First-principles data

compound, symmetry, case, functional, result
NiCu2, Immm, "(010) surface, 3.6 Å film", GGA-PBE, mean nearest-neighbour distance 2.452 Å; distance between the top and bottom atomic planes of the slab 1.836 Å; shortest interatomic distance 2.452 Å
niobium metal, -, "(110)-oriented film, thickness ~9 Å, Ag replacing the outermost Nb atoms", GGA-PBE, mean nearest-neighbour distance 2.803 Å; vertical distance between the top and bottom atoms 6.940 Å; nearest-neighbor distance between a substituted site and the rest of the film 2.891 Å